[HSEsol] ordered Mg0.2Cd0.2Zn0.6Te (Imm2): calculated energy band gap = 2.01 eV
[HISS] CaSe2O5 (calcium diselenite) (C2/c): calculated energy band gap = 5.73 eV